First-principles data

Formula & Space group & Theory & Result \\
\hline
ZnInTeI & R3m & r2SCAN+rVV10 & density 5.40 g/cm³; cohesive energy 2.47 eV/atom \\
V2O & P42/mnm, No. 136 & r²SCAN & density 5.82 g/cm³; cohesive energy 5.43 eV/atom; states at Fermi level 0.27 per eV per atom \\
K4NaGaV4O14 & P-4, No. 81 & r2SCAN+U & density 2.72 g/cm³; energy above competing phases -4 meV/atom \\
Nb2WO3 & P4/mmm, No. 123 & r²SCAN & density 9.48 g/cm³; energy above competing phases 292 meV/atom; cohesive energy 6.76 eV/atom; states at Fermi level 0.44 per eV per atom \\